Calculated properties

Formula	Symmetry	System	Method	Step in an electron's potential energy across the fault (going towards the cation face) [eV]
CdTe	#216	coherent (111) twin boundary, rotation-type twin, compressed by 3% perpendicular to the fault plane, constant-stress enthalpy including the work term	PBEsol on r2SCAN geometries	0.007
SiC	#186	(0001) I1 intrinsic stacking fault	PBEsol on r2SCAN geometries	-0.125
InAs	#186	intrinsic I2 fault on the (0001) plane	HSE06 on r2SCAN geometries	-0.025
ZnTe	#216	intrinsic SF on (111), in-plane biaxial strain of +2% (positive = tensile)	HSE06 on r2SCAN geometries	-0.005
AlN	#186	intrinsic I2 fault on the (0001) plane	HSE06 on r2SCAN geometries	-0.574
GaSb	#216	coherent (111) twin boundary, rotational twin, under 2% in-plane biaxial compression	HSE06 on r2SCAN geometries	-0.012
BeO	P63mc	inclusion of four cubically stacked layers on (0001), both faces together	PBEsol on r2SCAN geometries	-0.543